DFT results

1. Y6AsP5 (C2/m): hybrid DFT (HSE06) calculated bandgap 0.00 eV
2. La5Zn2Bi (I4/mcm): DFT (r2SCAN) calculated bandgap 0.00 eV
3. GeH2SI2 (Cmc21): hybrid DFT (HSE06) calculated bandgap 1.98 eV
4. Tl3BiBr6 (P21/c): r²SCAN+rVV10 calculated bandgap 2.51 eV